Calculated properties

## In vacancy near the interface of pseudomorphic In$_{0.5}$Ga$_{0.5}$As on InP(001), 5.1 Å into the In0.5Ga0.5As from interface 1, at a site bonded to 4 As
TASK results
remark: one site in one model; the defect moves or rebonds away from this site; not converged with the cell's size; the same calculation in HSE06 missed its lab check
E(+1/-2) − E$_{V}$, with E$_{V}$ of In$_{0.5}$Ga$_{0.5}$As: 0.30 eV

## CO$_{2}$ on Si/Ti-terminated Ti$_{5}$Si$_{3}$(0001)
rev-vdW-DF2 results
remark: this method missed its lab check; the program warned about an electronic state
adsorption energy ΔE$_{ads}$ (exothermic negative): -2.26 eV
formation energy referenced to gas-phase H$_{2}$O, CH$_{4}$ and H$_{2}$: -0.28 eV

## LiF surface with (100) orientation, ligand transfer F* + HI → I* + HF, which hands I to a top Li atom (originally bonded to 5 F), 1.18 nm² cell
RPBE//r²SCAN+rVV10 results
remark: not checked against measurements
adsorption energy E$_{ads}$ prior to reaction, with negative values for exothermic adsorption: 0.06 eV

## zinc-blende GaAs, Zn$_\text{Ga}$–Ga$_\text{As}$, charge -1, atom: Ga with 3 Ga at 2.38 Å and 1 Zn at 3.07 Å, part of the defect
HSE06 ΔSCF on r²SCAN geometries results
remark: such values missed their lab check, which had only other elements; one k-point can split like atoms by about 0.3 eV
E$_{B}$(Ga 2p) − E$_{B}$(Ga 2p, perfect crystal): -0.98 eV